{"compound": "a-SiCN:H with 39 at.% H (modeled as Si₃₆N₂₂C₂₈H₅₄)", "system": "reaction Si-N + H2 → Si-H + H-N of one molecule with one Si-N bond, at one 1.73 Å bond picked as typical, with the attacked Si bonded to 2 N and 2 C, and the leaving N to 1 H and 2 Si at angles of 121° and 123° to the bond", "method": "r2SCAN+rVV10", "remark": "this method missed its lab check on reaction energies; the glass is a bond-switching model", "ΔG_rxn (25 °C, each gas at 1 bar) [eV]": 1.73, "ΔG_rxn (400 °C, each gas at 1 bar) [eV]": 2.19, "ΔG_rxn (900 °C, each gas at 1 bar) [eV]": 2.82}
{"compound": "porous organosilicate glass (SiCOH) with a CH3:Si ratio of 2:3 (Si₂₇C₁₈O₄₅H₅₄ model)", "system": "reaction Si-O + HF → Si-F + H-O of one molecule with one Si-O bond, at one 1.62 Å bond picked for a low transition state, with the attacked Si bonded to 3 O and 1 C, and the leaving O to 2 Si at an angle of 136° to the bond", "method": "r2SCAN+rVV10", "remark": "this method missed its lab check on reaction energies; the glass is a bond-switching model", "ΔG_rxn (25 °C, each gas at 1 bar) [eV]": 0.25, "ΔG_rxn (400 °C, each gas at 1 bar) [eV]": 0.79, "ΔG_rxn (900 °C, each gas at 1 bar) [eV]": 1.48}